{"compound": "(111) surface of aluminum, initially bare, with 7.3 bromine atoms added per square nanometer", "system": "recoil ejection of AlBr2 from the surface, AlBr₂ given 3.434 eV along the outward surface normal as one unit, bound by 2 Al-Br bonds, Al 1.27 Å beneath the top atom, 0.83 nm² cell, T = 0 K, one MD run, leaving fragment counted as the kicked atoms and any ligands that stayed on them, without those that detached", "method": "r2SCAN molecular dynamics", "departing fragment's kinetic energy normal to the surface at 31.23 fs [eV]": 2.70, "departing fragment's kinetic energy normal to the surface at 62.4 fs [eV]": 1.61, "departing fragment's kinetic energy normal to the surface at 113.05 fs [eV]": 0.41}
{"compound": "SiO₂(101) (α-cristobalite) with a surface Cl density of 4.9 nm⁻²", "system": "recoil ejection of Si from the surface, kick along the outward normal to the Si atom, which has 4 Si-O bonds to the surface and lies 3.37 Å below the highest atom, 1.63 nm² cell at 0 K, one trajectory after a recoil of 28.59 eV, the departing fragment being the kicked atoms with any ligands that hung on them, less any that have broken away", "method": "r2SCAN molecular dynamics", "departing fragment's kinetic energy normal to the surface at 40.45 fs [eV]": 4.04, "departing fragment's kinetic energy normal to the surface at 49.3 fs [eV]": 3.38, "departing fragment's kinetic energy normal to the surface at 61.23 fs [eV]": 2.37, "departing fragment's kinetic energy normal to the surface at 76.14 fs [eV]": 1.13, "departing fragment's kinetic energy normal to the surface at 101 fs [eV]": 0.22, "departing fragment's kinetic energy normal to the surface at 132.15 fs [eV]": 0.89}
{"compound": "(110) surface of molybdenum, initially bare, with 3.6 nitrogen atoms added per square nanometer", "system": "recoil ejection of MoN from the surface, MoN kicked as a unit along the outward surface normal, shared ligands included, 10 Mo-Mo and 2 N-Mo surface bonds, Mo 1.08 Å below the topmost atom, 0.84 nm² supercell, T = 0 K, one 10.93 eV recoil trajectory, fragment taken as the kicked atoms with whatever ligands clung to them, less any lost", "method": "r2SCAN molecular dynamics", "departing fragment's kinetic energy normal to the surface at 134.97 fs [eV]": 0.67, "departing fragment's kinetic energy normal to the surface at 199.18 fs [eV]": 0.39, "departing fragment's kinetic energy normal to the surface at 232.86 fs [eV]": 0.17}
{"compound": "amorphous HfO2 with 6.7 OH per nm², then modified (OH replaced by Br: 6.7 per nm²)", "system": "recoil ejection of HfBr3 from the surface, kick along the outward normal to the group HfBr3 as a whole with ligands that it shared with its neighbours, which has 2 Hf-O and 1 Br-Hf bonds to the surface and whose Hf lies 2.07 Å below the highest atom, 1.19 nm² cell at 0 K, one trajectory after a recoil of 10.58 eV, the departing fragment being the kicked atoms with any ligands that hung on them, less any that have broken away", "method": "r2SCAN molecular dynamics", "remark": "a learned potential made the glass", "departing fragment's kinetic energy normal to the surface at 236.04 fs [eV]": 2.50, "departing fragment's kinetic energy normal to the surface at 281.03 fs [eV]": 2.23}
{"compound": "non-crystalline Al₂O₃ with OH, rearranged, then with added HF at an areal density of 7.2 nm⁻²", "system": "recoil ejection of AlF2 from the surface, 11.28 eV recoil of AlF₂ as a whole along the outward surface normal, 1 Al-O and 2 Al-F bonds to the surface, Al 1.99 Å below the highest atom, 1.11 nm² cell, 0 K, single trajectory, departing fragment = kicked atoms plus any ligands still attached, minus any atoms that broke away", "method": "r2SCAN molecular dynamics", "remark": "may be off, as the trajectory didn't conserve energy well; a learned potential made the glass", "departing fragment's kinetic energy normal to the surface at 10.3 fs [eV]": 9.53, "departing fragment's kinetic energy normal to the surface at 19.3 fs [eV]": 7.28, "departing fragment's kinetic energy normal to the surface at 31.3 fs [eV]": 4.88, "departing fragment's kinetic energy normal to the surface at 46.3 fs [eV]": 2.98, "departing fragment's kinetic energy normal to the surface at 62.8 fs [eV]": 2.64, "departing fragment's kinetic energy normal to the surface at 82.3 fs [eV]": 1.85}
{"compound": "reconstructed NH₂,NH-terminated amorphous Si₃N₄ after addition of HF at 6.9 per nm²", "system": "recoil ejection of SiF2(NH2)(NH3) from the surface, kick along the outward normal to the group fragment of 1 Si, 2 F, 2 N and 5 H as a whole, which has 1 Si-N bond to the surface and whose Si lies 1.24 Å below the highest atom, 1.16 nm² cell at 0 K, one trajectory after a recoil of 7.98 eV, the departing fragment being the kicked atoms with any ligands that hung on them, less any that have broken away", "method": "r2SCAN molecular dynamics", "remark": "may be off, as the trajectory didn't conserve energy well; a learned potential made the glass", "departing fragment's kinetic energy normal to the surface at 13.3 fs [eV]": 6.52, "departing fragment's kinetic energy normal to the surface at 29.8 fs [eV]": 4.26, "departing fragment's kinetic energy normal to the surface at 49.3 fs [eV]": 2.31, "departing fragment's kinetic energy normal to the surface at 79.3 fs [eV]": 0.67, "departing fragment's kinetic energy normal to the surface at 147.06 fs [eV]": 0.16, "departing fragment's kinetic energy normal to the surface at 243.02 fs [eV]": 0.07}